Computed values

We ran r²SCAN+rVV10 on a Cl atom (in Cl3Hf; bonded to Hf, and to 2 Mo of the surface) of reacted HfCl4 (split into Cl3Hf (on Mo and O) and Cl (on Mo)) on Mo(110) surface with a 1/2 ML (2×1) oxygen overlayer in threefold sites (coverage 0.89 × 10¹⁴ cm⁻²) (remark: other products may be lower) and found that its bond length Cl-Hf is 2.51 Å, its shortest bond length Cl-Mo (to the surface) is 2.69 Å, its longest bond length Cl-Mo (to the surface) is 2.89 Å and its height above the adsorbate-free surface's top heavy atom is 1.3 Å.
When perovskite-phase SrTiO3 with 1 gallium substituted for titanium and 1 hydrogen interstitial for every 8 formula units (lowest-energy configuration found, zero stress, space group P1, pseudocubic axes with a ≤ b ≤ c) is calculated with PBEsol (remark: not checked against measurements), the lattice constant a is 3.871 Å, the lattice constant b is 3.912 Å, the lattice constant c is 3.918 Å, the volume per formula unit is 59.33 Å³, the mean bond angle at the anions that join octahedra is 169.9 degrees and the largest deviation of a cell angle from 90° is 0.1 degrees.
When gaseous MgI⁺ (singlet, cation of: magnesium monoiodide) is calculated with ωB97X-D3(BJ), the Mg-I distance is 2.426 Å.
We ran r²SCAN+rVV10 on the reaction BH2* → BH* + H* (decomposition of an adsorbed fragment; the group's H moves to a surface Si atom that is three or more bonds from its site, and its B atom bonds to a surface Si atom that is bonded to its site) at the two atoms of one dimer (Si-BH2 and Si-H) on otherwise clean Si(001)-2×1 with one C atom substituted at the nearest equivalent top-layer site that is not bonded to the site (2.36 nm² supercell) (remark: this method missed its lab check on barriers; the reference surface relaxed to a lower form; the surface rearranged as it relaxed) and found that its activation barrier is 1.16 eV and its reverse barrier is 0.76 eV.
We ran optB88-vdW//rev-vdW-DF2 on the reaction SiH3CH2CHCH2* → CH2CHCH2* + SiH3* on Si-terminated PtSi(011) (axes b < a < c) (remark: not checked against measurements) and found that its reaction energy (each species adsorbed separately) is -0.43 eV.
When Si-substituted α-PbO2-type TiO2 (3 Si_Ti per 8 f.u.) (1 SQS cell, stress = 0) is calculated with PBEsol (remark: the same calculation in r2SCAN+rVV10 missed its lab check; these methods wrongly put other TiO2 phases below rutile; the α-PbO2-type cell's phonons weren't tested), the energy relative to the rutile phase is 28.5 meV per formula unit.
We ran HSE06 on r²SCAN+rVV10 geometries on polar orthorhombic (Pca21) Hf0.5Zr0.5O2 with Ce on 12.5% of the cation sites (stress-free, one quasi-random Hf14Zr14Ce4O64 cell, uniform polarization reversal through the tetragonal structure) and found that its computed band gap (at the transition state) is 4.00 eV.
When YCl2(H2O)6⁺ (aq) (dodecahedral, S = 0) is calculated with ωB97M-V/SMD//B3LYP-D4 with 12 explicit outer waters, the total intrinsic atomic orbital charge on the outer waters is 0.40 e.
When Mo migration by the interstitial mechanism in W2C (P-31m) is calculated with PBEsol on r²SCAN geometries (remark: not checked against measurements), the migration barrier (within the (001) plane) is 0.96 eV, the migration barrier (in all three dimensions) is 1.27 eV and the solution energy at the highest saddle (against bulk Mo) is 6.78 eV.
We ran CCSD(T)//ωB97X-D3(BJ) on the gas-phase dissociation PCl2(OEt) → PCl(OEt) + Cl (remark: not checked against measurements) and found that its bond dissociation energy at 0 K is 3.55 eV.
We ran PBEsol on rescaled r²SCAN geometries on an added hydrogen atom in amorphous Ti42Si8N50 (in one cell, at the highest saddle of the easiest endless path, with nearby atoms N 1.51, Ti 1.88, Si 1.94 Å away, without zero-point energy) (remark: not checked against measurements; for H in metallic glasses such barriers are mostly above the measured ones; a learned potential made the glass) and found that its activation energy of permeation (per atom, from H2 gas) is 0.62 eV.
When the Al surface vacancy on CsCl-structured OsAl(100) with Al termination (lowest-energy termination, no surface reconstruction) is calculated with RPBE (remark: the same calculation in r2SCAN missed its lab check on pure metals' adatoms; uses lower magnetic states in which it wasn't relaxed), the migration barrier is 1.31 eV and the activation energy of diffusion, formation plus migration (stoichiometric crystal at 300 °C) is 2.31 eV.